Simulation summary

Calculations on gaseous RhH(SiH3)2(CO)3 with ωB97X-D3(BJ) yield an electric dipole moment of 2.39 D.
Calculations on an O atom (bonded to 1 In and 3 Zn; 2.09 Å from the defect) at interstitial H (charge -1; as a hydroxyl; nearest metals Zn at 2.5 Å, In at 2.5 Å, Zn at 2.5 Å, In at 2.6 Å and Zn at 2.6 Å) in a-InGaZnO4 obtained at a quenching rate of 3 K ps⁻¹ with r2SCAN meta-GGA (remark: not checked against measurements; a learned potential made the glass; it may ionize in a larger cell; metals trap two of the electrons, and in HSE06 such forms are almost never as stable as charge +1; includes a lasting rearrangement of the glass; without the cell's charged background, about 0.2 eV higher per unit of positive charge; with the core hole its sign may differ) yield an initial-state contribution to the O 1s binding energy shift from the average over O atoms in the defect-free film of -0.04 eV and an initial-state oxygen 1s core-electron binding energy minus that of the same atom without the defect of 0.03 eV.
Calculations on an In atom (bonded to 6 O at 2.08 to 2.56 Å) in indium gallium oxide (amorphous, 3 In per 1 Ga) (sample 6, generated by quenching, no defect introduced) with r²SCAN with semicore states (remark: such values missed their lab check, which had only other elements; a learned potential made the glass; the sign means little, as η is near 1) yield a nuclear quadrupole interaction constant C_Q(¹¹⁵In) of 186 MHz.
Calculations on a scandium–silicon defect pair (Sc_Hf–Si_Hf) in polar orthorhombic hafnium oxide (Pca2_1) (charge -2, spin 1/2, about C1 symmetry, nucleus: O with 1 Si at 1.68 Å and 2 Hf at 2.17 to 2.22 Å, 1.68 Å from the atom with the most spin) with HSE06 hybrid DFT (remark: the electron may be partly the host's own; the sign means little, as η is near 1) yield a ¹⁷O quadrupole coupling constant of 3.16 MHz and a ηQ of 0.98.
With transition-state theory on rev-vdW-DF2//r²SCAN+rVV10, we obtain for the etch step (*O)SiF3 + HCl(g) → *OH + SiClF3(g) (HCl breaking the last Si-O back bond; once the site has reacted with 2 HF) on α-cristobalite SiO2(101) with 4.9 NH2 per nm² (1.63 nm² cell) (remark: r2SCAN+rVV10 missed its lab check on barriers; a higher saddle may lie on the way; a proton is already shared or passed in the adsorbed state; the surface is metastable, as it has a lower form) a log10 of the rate constant in s⁻¹ for reaction from the adsorbed state at 25 °C of -14.9, a log10 of the rate constant in s⁻¹ for reaction from the adsorbed state at 250 °C of -2.9 and a log10 of the rate constant in s⁻¹ for reaction from the adsorbed state at 600 °C of 3.5.
With LAK on r²SCAN geometries, we obtain for an O atom (bonded to 1 In and 2 Zn; 3.96 Å from the defect) at interstitial H (charge -1; as a hydroxyl; nearest metals Zn at 2.4 Å, In at 2.5 Å, Zn at 2.7 Å, In at 2.9 Å and In at 3.0 Å) in amorphous In-Ga-Zn oxide (In:Ga:Zn = 2:1:2) (remark: such values missed their lab check; a learned potential made the glass; it may ionize in a larger cell; metals trap two of the electrons, and in HSE06 such forms are almost never as stable as charge +1) a ¹⁷O QCC (C_Q) of 4.90 MHz.
With transition-state theory on rev-vdW-DF2//r²SCAN+rVV10, we obtain for the reaction H* + H* → H2(g) (recombinative desorption) at two bonded surface atoms (Sc-H and N-H) on otherwise uncovered (10-10) surface of GaN (1.32 nm² simulation cell) (remark: r2SCAN+rVV10 missed its lab check on barriers) a decadic logarithm of the kinetic constant for passing over the barrier, k in s⁻¹, at 700 °C of 9.2, a decadic logarithm of the kinetic constant for passing over the barrier, k in s⁻¹, at 900 °C of 9.8 and a decadic logarithm of the kinetic constant for passing over the barrier, k in s⁻¹, at 1100 °C of 10.3.
With optB88-vdW//rev-vdW-DF2, we obtain for the reaction Ni(tmeda)Cl2* → NiCl2* + tmeda* on Al/Ni-terminated NiAl(110) precovered with 21.9 Ni per nm² (1.64 nm² cell, tmeda: tetramethylethylenediamine) (remark: the same calculation in rev-vdW-DF2 missed its lab check on clean surfaces' barriers; the program warned about an electronic state; an adsorbed state may be short-lived; the path may rise further; only an estimate, as no saddle converged) a forward barrier Ea,fwd, referenced to the adsorbed reactant of 0.05 eV.
Calculations on interstitial H near the interface of SiO2 on Si0.75Ge0.25(110) strained to Si (0.3 Å into the Si0.75Ge0.25 from interface 1, bonded to 2 Si at charge +1, bonded to 1 Si at charge -1, Fermi level at the VBM of Si0.75Ge0.25, against H2 molecules) with r2SCAN meta-GGA (remark: one site in one model; its rebonding leaves an atom further out short of a bond; not checked against measurements) yield a defect formation energy in charge state 0 of 1.42 eV.
Calculations on an O atom (bonded to 2 Ga and 1 Zn; 3.94 Å from the defect) at an O vacancy holding two H (charge +2; as one H on metal and a hydroxyl; the missing O was bonded to 2 Ga and 1 Zn; nearest metals Ga at 1.6 Å, Zn at 2.7 Å, Ga at 2.8 Å, Ga at 2.8 Å and Ga at 3.1 Å) in amorphous In-Ga-Zn oxide (In:Ga:Zn = 1:2:1) with r2SCAN meta-GGA (remark: such values missed their lab check; a learned potential made the glass) yield a ¹⁷O QCC (C_Q) of 4.39 MHz and an asymmetry parameter η of the electric field gradient tensor of 0.71.
With LAK on r²SCAN geometries, we obtain for an O atom (bonded to 1 In, 1 Ga and 2 Zn; 2.74 Å from the defect) at an O vacancy with one H 3.7 Å away (charge -1; as H on metal; the missing O was bonded to 2 Ga and 1 Zn; the metals nearest to the vacant site are Zn at 1.4 Å, In at 1.9 Å, Zn at 2.3 Å, Ga at 3.0 Å and Zn at 3.3 Å) in amorphous InGaZnO_x (In/Ga/Zn molar ratio 1/1/2) (remark: such values missed their lab check; a learned potential made the glass; metals trap two of the electrons, and in HSE06 such forms are almost never as stable as charge +1) a ¹⁷O QCC (C_Q) of 3.49 MHz.
With DD-PBE0 on HSE06 geometries, we obtain for a lithium–sulfur defect pair (Li_Al–S_N) in wurtzite aluminum nitride (P6_3mc) (charge +2, spin 3/2, about C3v symmetry, nucleus: N with 4 Al at 1.85 to 1.90 Å, 2.95 Å from the atom with the most spin, mean of 6 alike) (remark: the ground state is unsure) an isotropic part of the nitrogen-14 hyperfine tensor of 0.31 MHz, a ¹⁴N dipolar HFCC A_dip (A∥ = A_iso + 2A_dip) of 0.42 MHz, a ¹⁴N nuclear quadrupole coupling constant of -0.08 MHz and a spin density integrated over the atom's Voronoi cell of 0.019 electrons.
Calculations on CH2CCHCHCHCCH adsorbed on Rh(100) with r²SCAN+rVV10//rev-vdW-DF2 (remark: the same calculation in rev-vdW-DF2 missed its lab check) yield an adsorption energy ΔE_ads (exothermic negative) of -7.34 eV and a formation energy relative to CH4(g) and H2(g) of 5.59 eV.
Calculations on NH3* → NH2* + H* on the Si-terminated Mo5Si3(110) surface with harmonic transition-state theory on optB88-vdW//rev-vdW-DF2 (remark: the same calculation in rev-vdW-DF2 missed its lab check on barriers) yield a log10(kf/s⁻¹) at 200 °C of 3.7, a log10(kf/s⁻¹) at 300 °C of 5.2, a log10(kf/s⁻¹) at 400 °C of 6.2, a log10 of the reverse rate constant in s⁻¹ at 300 °C, per site at unit coverages of -2.3 and a log10 of the reaction probability per gas-surface collision at 300 °C of -3.0.
Calculations on the etch step *OH + *OH → *O + H2O(g) (H2O forming from OH and a neighbouring OH; once the site has reacted with 2 HF) on bare amorphous Al2O3 (at a site with one O that starts bonded to H at 0.97, Al at 1.86 and Al at 1.87 Å, whose 0.97 Å bond breaks, 1.11 nm² cell) with transition-state theory on rev-vdW-DF2//r²SCAN+rVV10 (remark: not checked against measurements; one patch of a glass that a learned potential made; the initial surface may have a lower form; the products lie above the transition state) yield a lg(k/s⁻¹) for surmounting the energy barrier at 25 °C of -11.6, a lg(k/s⁻¹) for surmounting the energy barrier at 250 °C of -1.0 and a lg(k/s⁻¹) for surmounting the energy barrier at 600 °C of 4.7.
Calculations on a substitutional osmium impurity at the indium site (Os_In) in bixbyite indium oxide (6-fold O-coordinated In site, mean distance 2.18 Å, total magnetic moment 2 μB for q = +3 and 3 μB for q = +2, metastable configuration for q = +3) with r2SCAN meta-GGA (remark: one charge would lose its carrier to a band; the host also self-traps holes; such energies were too low in their lab check) yield a Franck-Condon photoionization energy for hole release from charge +3 of 0.60 eV.